{"formula": "strontium tin oxide (Sr2SnO4)", "sg": "#138", "case": "point defect Mg_Sr, substitution level 1/8", "xc": "PBEsol", "lattice constant a [Å]": 5.740, "lattice constant c [Å]": 12.28, "mean distance from the doped site to its 7 nearest neighbours [Å]": 2.506, "change in volume per atom [%]": -2.320}
{"formula": "HfCrAl6 intermetallic", "sg": "#123", "xc": "r2SCAN", "lattice constant a [Å]": 3.882, "lattice constant c [Å]": 8.417}
{"formula": "CdSnO3", "sg": "P21/m", "xc": "r2SCAN", "lattice constant a [Å]": 5.833, "lattice constant b [Å]": 3.253, "lattice constant c [Å]": 8.340}
{"formula": "SC16 GaAs", "case": "point defect Mg_Ga, substitution level 1/16", "xc": "r2SCAN", "lattice constant a [Å]": 6.973, "mean distance from the doped site to its 4 nearest neighbours [Å]": 2.593, "change in volume per atom [%]": 0.505}
{"formula": "CuSnAsS4", "sg": "#74", "xc": "r2SCAN", "lattice constant a [Å]": 7.318, "lattice constant b [Å]": 7.503, "lattice constant c [Å]": 10.32}
{"formula": "GdNiZn", "sg": "P31m", "case": "Al substituting for Ni (9-fold site), 1 in 9", "xc": "PBEsol", "lattice constant a [Å]": 6.916, "lattice constant c [Å]": 3.843, "mean distance from the doped site to its 9 nearest neighbours [Å]": 2.869, "change in volume per atom [%]": 2.048}
{"formula": "BaAg2Bi2 intermetallic", "sg": "#67", "case": "point defect Au_Bi (5-fold site), substitution level 1/12", "xc": "PBEsol", "remark": "doubtful: the k-mesh, or the interpolation on it, may be too coarse", "lattice constant a [Å]": 6.881, "lattice constant b [Å]": 6.907}
{"formula": "Cu5Al11 intermetallic", "sg": "#99", "case": "point defect Pt_Cu (site 2 of 5), 20% Pt substitution", "xc": "r2SCAN", "lattice constant a [Å]": 3.878, "lattice constant c [Å]": 15.31, "mean distance from the doped site to its 12 nearest neighbours [Å]": 2.763, "change in volume per atom [%]": 0.143}